First-principles data

* TaVRuAl(110) surface (space group F-43m), film 6.6 angstroms in thickness: r2SCAN mean distance to the nearest neighbour 2.603 Å, distance between the film's outermost nuclei 4.539 Å, shortest distance between two atoms 2.550 Å
* CuGePSe (space group R3m), (11-20) surface, 13.4 Å film: r2SCAN mean distance to the nearest neighbour 2.287 Å, distance between the film's outermost nuclei 12.40 Å, shortest distance between two atoms 2.204 Å